DFT results

[r2SCAN+rVV10] SrTeSe2 (Pm): electron mass (at 4° from the normal to the bc plane) = 0.32 m_e, electron mass (along b) = 0.66 m_e, electron mass (at 4° from c) = 1.1 m_e
[r2SCAN+U] Tl2CoMnCl6 (P-1): electron mass (at 10° from [1−11]) = 14 m_e, electron mass (at 6° from [111]) = 15 m_e, electron mass (at 12° from [1−1−1]) = 30 m_e
[r2SCAN+rVV10] AgReCl6 (C2/m): electron mass (along b) = 7.1 m_e, electron mass (at 17° from c) = 11 m_e, electron mass (at 17° from the normal to the bc plane) = 20 m_e
[r2SCAN+rVV10] Na2MnGe2Se6 (I4/mcm): electron mass (in the ab plane) = 0.77 m_e, electron mass (along c) = 0.67 m_e